{"compound": "Si3GeS4Se4", "space_group": "P1", "method": "PBEsol", "remark": "doubtful: it includes the strain energy of another functional's geometry", "E_form [eV per atom]": -0.45}
{"compound": "orthorhombic silicon(IV) sulfide", "space_group": "Ibam", "method": "rev-vdW-DF2", "calculated largest energy gap near the Fermi level [eV]": 2.554, "calculated E_LUMO − E_HOMO [eV]": 2.554}
{"compound": "Cd4SSeTe2", "space_group": "R3m", "system": "gallium on the cadmium site (Ga_Cd) (next to 3 Se and 1 Te), on 1 of 16 sublattice sites", "method": "r2SCAN", "length of lattice vector a [Å]": 4.442, "c-axis length [Å]": 43.47, "average nearest-neighbor distance at the 4-coordinate dopant site [Å]": 2.614, "volume change per atom [%]": -0.287}
{"compound": "SnSiGeO6", "space_group": "P1", "method": "PBE", "remark": "doubtful", "directional harmonic mean hole mass ⟨1/mh*⟩⁻¹ [mₑ]": 3.902}
{"compound": "YCBr", "space_group": "C2/m", "system": "2D form, 2-layer stack", "method": "PBE+D3(BJ)", "WF [eV]": 4.54}
{"compound": "hcp Ag", "space_group": "P63/mmc", "system": "(10-10) surface, 14.9 Å film", "method": "LDA", "remark": "doubtful", "N(E) within ~0.2 eV of EF [states/eV per atom]": 0.264}
{"compound": "GaYO3", "space_group": "R3c", "method": "PBEsol", "electron effective mass [mₑ]": 0.45}
{"compound": "corundum V2O3", "space_group": "R-3c", "system": "(0001) surface, 4.7 Å film", "method": "PBEsol", "average nearest-neighbour interatomic distance [Å]": 1.816, "separation of the film's two opposite outermost atomic planes [Å]": 3.639, "minimum interatomic distance [Å]": 1.782}